bulk Janus 2H-molybdenum sulfoselenide by a calculation of masses (PBEsol's bands fitted to HSE06's, with spin-orbit coupling) => assured HSE06 electron DOS effective mass 1.94 m_e
CaGa$_{2}$N$_{2}$ in P6$_{3}$/mmc by HSE06 => assured HSE06 electron DOS effective mass 0.21 m_e, hole Fermi surface complexity factor (HSE06) 2.4, valence-band DOS effective mass m$_{d}$* from HSE06 0.72 m_e, HSE06 hole effective mass along the lightest direction 0.16 m_e, HSE06 hole effective mass along the heaviest direction 1.61 m_e, minimum same-k energy spacing between the topmost valence band and the next near the valence band maximum in HSE06 1.12 eV